compound & theory & z(Zr) − z(top atoms of clean surface) [Å] & Zr displacement from the ideal lattice site [Å] & d$_{min}$(Zr–Ru) [Å] & Bader charge on Zr [e] & maximum relaxation distance of any host atom [Å] \\
\hline
Zr substituting for one Ru atom at a depth of 3.0 Å in Ru(10$\bar{1}$0) & rev-vdW-DF2 & -2.97 & 0.04 & 2.70 & 1.42 & 0.10 \\